DFT results

According to the study of a defect in HSE06 (with r²SCAN+rVV10's lattice and size correction), a Cl-on-Sb substitution in ordered AlSb0.25As0.75 [P-43m, #215] has an EC − ED (HSE06) of 0.04 eV and a deepest defect level from the nearest band edge (HSE06) of 0.15 eV.

According to the study of a defect in HSE06 (with r²SCAN+rVV10's lattice and size correction), the Zn interstitial in Ag2 Ge1 Se1 Te2 [Cmc21, #36] has an EC − ED (HSE06) of 0.35 eV and a deepest defect level from the nearest band edge (HSE06) of 0.32 eV.

According to the study of a defect in HSE06 (with r²SCAN's lattice and size correction), the Cl interstitial in ordered CuAlTe0.5S1.5 [C2, #5] has an EC − ED (HSE06) of 1.84 eV, a defect acceptor charge transition level (CTL) relative to EV from the HSE06 hybrid functional of 0.60 eV and a deepest defect level from the nearest band edge (HSE06) of 0.60 eV.

At the a hydrogen-like model (on r²SCAN's band mass) level, a Bi-on-Ca substitution in Ca6 O8 Sn1 [Fm-3m, #225] (remark: a hydrogen-like estimate) shows an EC − ED (HSE06) of 0.05 eV.

According to the study of a defect in HSE06 (with r²SCAN's lattice and size correction), P on the Sn site in ordered CdSn0.5Si0.5P2 [I-4, #82] has an EC − ED (HSE06) of 0.31 eV, a defect acceptor charge transition level (CTL) relative to EV from the HSE06 hybrid functional of 1.73 eV and a deepest defect level from the nearest band edge (HSE06) of 0.31 eV.

At the a hydrogen-like model (on r²SCAN+rVV10's band mass) level, interstitial H in In8SbAs7 [F-43m] (remark: a hydrogen-like estimate) shows an EC − ED (HSE06) of 0.00 eV and a deepest defect level from the nearest band edge (HSE06) of 0.00 eV.

At the the study of a defect in HSE06 (with r²SCAN's lattice and size correction) level, Te on Sn's site in Ba4Sn3O10 [Cmce] shows an EC − ED (HSE06) of 1.89 eV and a deepest defect level from the nearest band edge (HSE06) of 1.89 eV.

According to the study of a defect in HSE06 (with r²SCAN's lattice and size correction), an In-on-Sr substitution in rock salt SrO has an EC − ED (HSE06) of 1.42 eV, a defect acceptor charge transition level (CTL) relative to EV from the HSE06 hybrid functional of 3.38 eV and a deepest defect level from the nearest band edge (HSE06) of 1.42 eV.

At the the study of a defect in HSE06 (on r²SCAN+rVV10's structures) level, a N-on-O substitution in Cd1 O4 Rb6 [P63mc, #186] shows an EC − ED (HSE06) of 1.93 eV, a defect acceptor charge transition level (CTL) relative to EV from the HSE06 hybrid functional of 2.54 eV and a deepest defect level from the nearest band edge (HSE06) of 0.86 eV.

At the the study of a defect in HSE06 (with r²SCAN's lattice and size correction) level, interstitial F in BaSm5Al3Si9ON20 [P1] (remark: 4f levels left out) shows an EC − ED (HSE06) of 3.11 eV, a defect acceptor charge transition level (CTL) relative to EV from the HSE06 hybrid functional of 0.93 eV and a deepest defect level from the nearest band edge (HSE06) of 0.93 eV.

At the the study of a defect in HSE06 (with r²SCAN's lattice and size correction) level, S on Ti's site in ilmenite-type ZnTiO3 [R-3] shows an EC − ED (HSE06) of 2.52 eV and a deepest defect level from the nearest band edge (HSE06) of 2.36 eV.

According to the study of a defect in HSE06 (with r²SCAN's lattice and size correction), Nb on Bi's site in Y3BiS6 [P21/m] has an EC − ED (HSE06) of 1.30 eV, a defect acceptor charge transition level (CTL) relative to EV from the HSE06 hybrid functional of 2.13 eV and a deepest defect level from the nearest band edge (HSE06) of 1.30 eV.

At the the study of a defect in HSE06 (with r²SCAN+rVV10's lattice and size correction) level, F on Se's site in Sr2SeBr2 [P-3m1] shows an EC − ED (HSE06) of 0.94 eV, a defect acceptor charge transition level (CTL) relative to EV from the HSE06 hybrid functional of 4.22 eV and a deepest defect level from the nearest band edge (HSE06) of 0.94 eV.

According to the study of a defect in HSE06 (with r²SCAN's lattice and size correction), Nb on Ti's site in karrooite (MgTi2O5) [Cmcm] has an EC − ED (HSE06) of 0.38 eV and a deepest defect level from the nearest band edge (HSE06) of 0.38 eV.

According to the study of a defect in HSE06 (with r²SCAN+rVV10's lattice and size correction), the Fe interstitial in S1 Se1 W1 [P-3m1, #164] has an EC − ED (HSE06) of 0.03 eV and a deepest defect level from the nearest band edge (HSE06) of 0.10 eV.

At the the study of a defect in HSE06 (with r²SCAN's lattice and size correction) level, a Tl-on-Ca substitution in rankinite (Ca3Si2O7) shows an EC − ED (HSE06) of 3.65 eV, a defect acceptor charge transition level (CTL) relative to EV from the HSE06 hybrid functional of 2.54 eV and a deepest defect level from the nearest band edge (HSE06) of 2.54 eV.